DFT results

[ωB97M-V//ωB97X-D3(BJ)] gas-phase electron-impact ion-pair formation C4F10 + e⁻ → C2F5⁺ + C2F5⁻ + e⁻, parent molecule: decafluorobutane (remark: not checked against measurements): minimum energy thermochemically required for the reaction at 0 K = 10.97 eV
[PBEsol + Landauer transport] the C54 TiSi2(001) / 3 atomic planes of Ta-terminated rock-salt TaN(111) / bcc Mo(110) junction, listed from the bottom up, matched at 6:14:16 surface cells, strained by up to 2.5%, each crystal's close-packed rows turned from the last one's by 18° then 0°, with a the shortest axis and c the longest (remark: the same calculation in r2SCAN missed its lab check on sharp joins of pure metals; an idealized interface): resistance-area product = 2.53 fΩ m², mean probability of reflection for electrons arriving from the underlying TiSi2 = 52.2 %, average reflection probability R for electrons incident from the upper Mo side = 78.1 %, Landauer conductance per unit area = 0.2576 ×10¹⁵ S/m²
[rev-vdW-DF2 on r2SCAN+rVV10 geometries] hydrogenated amorphous Si network (H12Si108) in which 10% of the atoms are H, reaction Si-Si + H2O → Si-OH + H-Si of one molecule with one Si-Si bond, at one 2.45 Å bond picked for a low transition state, with the attacked Si bonded to 1 H and 3 Si, and the leaving Si to 4 Si at angles of 109°, 119° and 122° to the bond (remark: not checked against measurements; a learned potential made the glass; some cells of the glass have a lower form): insertion energy of the intact molecule from the gas phase to a site beside the bond in the empty glass = -0.48 eV
[DFT-r2SCAN] amorphous InGaZnO4 (cooled at 270 K/ps), Ga atom (bonded to 4 O; 3.12 Å from the defect) at an O vacancy (charge +2; the missing O was bonded to 1 In, 1 Ga and 1 Zn; nearest metals In at 1.9 Å, Zn at 2.0 Å, Ga at 2.5 Å, Ga at 3.1 Å and Ga at 3.3 Å) (remark: not checked against measurements; a learned potential made the glass; without the cell's charged background, about 0.2 eV higher per unit of positive charge; with the core hole its sign may differ): initial-state ΔBE(Ga 1s) vs. the Ga mean in the defect-free film = 0.07 eV, defect-induced initial-state shift in the Ga 1s binding energy of the same atom = -0.06 eV
[r2SCAN with HSE06 band edges] alpha-quartz silicon dioxide, Zr_Si defect (remark: a further charge may be stable; the carriers may be the host's own): lowest stable defect charge state = -2 e
[rev-vdW-DF2 on r2SCAN+rVV10 geometries] PSG with a cation fraction P/(P + Si) of 1/9 (model Si32P4O74), reaction Si-O + HF → Si-F + H-O of one molecule with one Si-O bond, at one 1.62 Å bond picked for a low transition state, with the attacked Si bonded to 4 O, and the leaving O to 2 Si at an angle of 132° to the bond (remark: barely checked against measurements; the glass is a bond-switching model; probably about 0.2 eV too low, to judge by coupled cluster on molecules): ΔE‡ (relative to the separated gas molecule and glass) = 0.51 eV, reaction barrier measured from the molecule's most stable state beside the bond = 1.06 eV
[B2GP-PLYP-D3(BJ)//ωB97X-D3(BJ)] Hf(SH)2 → Hf(SH) + SH (gas phase) (remark: not checked against measurements; spin-contaminated): bond cleavage energy at 0 K = 4.17 eV
[LAK on r2SCAN geometries] InGaZnO4 (R3m) with H on 1.56% of the O sites (7.7×10²⁰ cm⁻³), crystal with Ga and Zn in separate layers, periodic array of neutral dopants, site beside 1 Ga and 3 Zn, at the undoped r2SCAN lattice, no spin-orbit coupling (remark: the same calculation in HSE06 missed its lab check): absorption-edge blueshift of the pristine host in the rigid-band approximation (RBA) at equivalent electron doping = 0.979 eV, electron effective mass from the plasma frequency (undoped host, rigid bands, same n) = 0.394 mₑ, rigid-band unscreened plasma energy of the pristine host at equal electron density = 1.64 eV
[DFT-HSE06] β-silicon nitride in P6_3/m, No. 176, C_N defect, in its lowest form at each charge (remark: the supercell may bias an open shell's anisotropy; not checked against measurements): algebraically smallest eigenvalue of P_ij, the elastic dipole tensor, in the 0 charge state (positive if the crystal expands) = 0.9 eV, intermediate eigenvalue of the elastic dipole tensor in charge state 0 (positive for lattice expansion) = 9.2 eV, largest principal value of the elastic dipole tensor in charge state 0 (positive for lattice expansion) = 9.2 eV
[r2SCAN+rVV10] SiMe4 adsorbed on hydroxylated bixbyite Y2O3(111), with 3.1 bridging OH per nm², coverage 0.52 per nm², intact: d_min(H_ads-Y_surf) = 2.67 Å, largest change in Si-C bond length on adsorption = 0.013 Å
[DFT-r2SCAN] indium zinc oxide (amorphous, 1 In per 5 Zn), O atom (bonded to 1 In and 3 Zn; 3.44 Å from the defect) at an O vacancy (charge 0; the missing O was bonded to 1 In and 4 Zn; nearest metals Zn at 1.7 Å, Zn at 1.7 Å, In at 2.3 Å, Zn at 2.3 Å and Zn at 2.4 Å) (remark: not checked against measurements; a learned potential made the glass; it may ionize in a larger cell; with the core hole its sign may differ): initial-state ΔBE(O 1s) vs. the O mean in the defect-free film = 0.33 eV, defect-induced initial-state shift in the O 1s binding energy of the same atom = -0.25 eV
[r2SCAN+rVV10//rev-vdW-DF2] SiFI adsorbed on Si-terminated hexagonal MoSi2(10-11) (remark: the same calculation in rev-vdW-DF2 missed its lab check; the surface itself rearranges): formation energy relative to HF(g), SiH4(g), HI(g) and H2(g) = -3.09 eV
[PBE0-D3(BJ)//ωB97X-D3(BJ)] the gas-phase dissociative ionization e⁻ + SiH2ClBr → SiH2Cl + Br⁺ + 2 e⁻ (remark: not checked against measurements): minimum energy thermochemically required for the reaction at 0 K = 15.66 eV
[ωB97X-D3(BJ)] the product complex of the gas-phase ligand exchange SiH(N(CH3)2)3 + Al(CH3)3 → Si(CH3)(N(CH3)2)3 + AlH(CH3)2, singlet: ΔS(298 K, 1 bar) relative to separated reactants = -217.4 J/(mol K), N–Al distance for the extra bond between the two reactants = 2.08 Å, Mayer bond order (MBO) of the additional N–Al bond linking the reactants = 0.45, Hirshfeld partial charge summed over the first reactant's atoms = 0.19 e
[DFT-HSE06] V_O + 2 H near the a-HfO2/a-InGaZn4O7 interface, 0.2 Å into the amorphous HfO2 from interface 1 (remark: one site in one model; the defect moves or rebonds away from this site; a lower structure may be missing; a nearby site is lower; a lower state of another sort isn't counted; includes a wider rearrangement of the stack; not checked against measurements): total binding energy with respect to 2 isolated H atoms (positive = stable), with the charge state held at +2 = 3.87 eV
[LC-ωPBE-D3(BJ)/SMD//B3LYP-D4] breaking of the P–O linkage by HF in water for phosphosilicate glass modeled as the PO(OH)2-OSi(OH)3 cluster, 3 further explicit waters, etchant at 1 mol/L, associative path (remark: this method missed its lab check; the change with temperature is unreliable): log10 k (Eyring, per bond, k in s⁻¹, 80 °C, 1 M etchant) = -4.8
[r2SCAN + Boltzmann transport with a constant mean free path] A15 Zr3Hg, r2SCAN structure (remark: this method missed its lab check): Hall carrier concentration n_H at 295 K (from the magnitude of the mean R_H) = 1.90 ×10²² cm⁻³, Hall-effect mobility at 295 K per nm of carrier mean free path = 2.01 cm2/V·s
[PBE0-D3(BJ)/SMD//B3LYP-D4] the aqueous cleavage of the Si-O bond of Si(OH)2-O in the ring Si(OH)2O(SiH2O)4 (a cluster model of SiO2) by HF2⁻, 3 further explicit waters, etchant at 1 mol/L, associative path (remark: this method missed its lab check): free energy of the pre-reaction complex with respect to the isolated reactants at 25 °C = 1.4 kJ mol⁻¹, first transition-state free energy referenced to the reactants at infinite separation (silicon–fluorine bond formation, 25 °C) = 40.5 kJ mol⁻¹, Gibbs free energy of the first intermediate (adduct) relative to the separated reactants at 25 °C = 22.7 kJ mol⁻¹, G(TS2, 2 H transfers) − G(separated reactants) at 25 °C = 52.3 kJ mol⁻¹, ΔG of the second intermediate vs. separated reactants (adduct, 25 °C) = 39.5 kJ mol⁻¹, TS3 free energy vs. free reactants (Si-O bond rupture, 25 °C) = 47.0 kJ mol⁻¹
[rev-vdW-DF2] decomposition of surface-bound CHCHCHCCH to surface-bound CHCCH and C2H2 on silicon-terminated TaSi2(10-12): C–C distance at the transition state (breaking bond) = 1.97 Å, magnitude of the imaginary frequency at the transition state in the rigid-slab approximation = 221 cm-1, net charge on the adsorbate at the saddle point (Bader partitioning) = -3.62 e, ZPE correction to the forward barrier = -0.07 eV
[DFT-r2SCAN] polar orthorhombic (Pca21) Hf0.5Zr0.5O2 with Ti on 3.12% of the cation sites, stress-free, one quasi-random Zr16Hf15TiO64 cell, uniform polarization reversal with oxygen crossing the cation planes, through Pbcm (remark: not checked against measurements): polarization switching barrier = 153.8 meV per formula unit, total energy change on polarization reversal with the dopant configuration frozen = 0.2 meV per formula unit, P_sp (half the switching charge along c) = 69.4 μC/cm²
[PBE0-D3(BJ)//ωB97X-D3(BJ)] gas-phase dissociation MoCl5(NHtBu) → MoCl4(NHtBu) + Cl (remark: not checked against measurements; the neutral has a lower form): bond cleavage energy at 0 K = 1.21 eV
[scalar-relativistic MP2] an isolated pair of neutral K and Y atoms, lowest electronic state found, relative to the separate atoms (remark: not checked against measurements): interaction energy at a separation of 0.9 Å = 210.1 eV, interaction energy at a separation of 1 Å = 139.1 eV, interaction energy at a separation of 1.1 Å = 95.91 eV, interaction energy at a separation of 1.2 Å = 66.54 eV, interaction energy at a separation of 1.3 Å = 46.84 eV, interaction energy at a separation of 1.4 Å = 33.51 eV
[RPA@PBEsol//r2SCAN+rVV10] atomic Cl adsorbed on bare Cu(111), coverage 1.14 per nm² (remark: not checked against measurements): adsorption energy, defined as E(adsorbate/surface) − E(surface) − E(free adsorbate) = -3.01 eV
[ωB97M-V//ωB97X-D3(BJ)] pre-reaction complex of the gas-phase protolysis Al(CH3)3 + HCOOH → Al(HCOO)(CH3)2 + CH4, singlet (remark: not checked against measurements): enthalpy minus the summed enthalpies of the isolated reactants, all at 298 K = -80.3 kJ mol⁻¹
[B2GP-PLYP-D3(BJ)//ωB97X-D3(BJ)] the gas-phase dissociative ionization e⁻ + Fe(CO)4(OH2) → Fe(CO)3(OH2)⁺ + CO + 2 e⁻ (remark: not checked against measurements; the double hybrid and the other functionals disagree; a ground state's spin is unsure): minimum energy thermochemically required for the reaction at 0 K = 9.15 eV
[B2GP-PLYP-D3(BJ)//ωB97X-D3(BJ)] gaseous GaCl3(PMe3), name: trichloro(trimethylphosphine)gallium (remark: not checked against measurements): VIE = 9.86 eV, adiabatic ionisation potential (AIP) = 9.10 eV, electron affinity E(optimized neutral) − E(optimized anion) = 0.49 eV, anion vertical detachment energy = 2.30 eV
[r2SCAN+rVV10] porous organosilica glass (SiCOH) with Me/Si = 2/3 (simulation cell: Si27C18O45H54), one H2O molecule, at one cell's bottleneck, centred 2.07 Å from the nearest atom of the undisturbed glass, closest contact H to O 1.98 Å (remark: the glass is a bond-switching model): jump length across the barrier = 2.9 Å, largest net atomic displacement in the glass network on barrier crossing = 0.2 Å, diffusion barrier of that individual hop from its less stable site, with coarser settings = 0.03 eV, E_TS − E(deeper site) for that single hop at coarser settings = 0.05 eV
[rev-vdW-DF2] tantalum trialuminide in I4/mmm, No. 139, (101) facet, outer planes as cut: Al/Ta/Al/Al at depths of 0.0/0.9/1.8/2.6 Å, axes: 3.8 × 3.8 × 8.6 Å (remark: not checked against measurements): surface energy (at mid-range chemical potentials) = 2.51 J m⁻², surface energy (Al-poor limit) = 2.43 J m⁻², surface energy (Al-rich limit) = 2.59 J m⁻²
[r2SCAN molecular dynamics] bare monoclinic HfO2(-111), one impact of a neutral 15 eV Ar atom, incident along the normal, on a line that passes 0.80 Å from O 1.2 Å below the top and 1.59 Å from Hf 1.2 Å below the top, slab at 0 K, depths below the host's highest atom, negative above it (remark: one trajectory, not a mean): depth of the incident particle at 1.3 fs = -2.94 Å, depth of the incident particle at 8.9 fs = -2.29 Å, depth of the incident particle at 16.6 fs = -1.64 Å, depth of the incident particle at 24.3 fs = -0.99 Å, depth of the incident particle at 32.9 fs = -0.36 Å, depth of the incident particle at 41.6 fs = 0.04 Å
[PW6B95-D3(BJ)//ωB97X-D3(BJ)] bimolecular gas-phase abstraction step H + WF6 → WF5 + HF (remark: the same calculation in ωB97M-V missed its lab check on transition metals' reaction enthalpies; strong spin-orbit coupling is left out): 298 K reaction enthalpy = -65.8 kJ mol⁻¹
[ωB97M-V//ωB97X-D3(BJ)] the gas-phase dissociation HfClBr2 → HfBr2 + Cl (remark: not checked against measurements; spin-contaminated): bond cleavage energy at 0 K = 5.05 eV
[B2GP-PLYP-D3(BJ)//ωB97X-D3(BJ)] Ru(CO)5 → Ru(CO)4 + CO (gas phase) (remark: not checked against measurements): bond cleavage energy at 0 K = 1.43 eV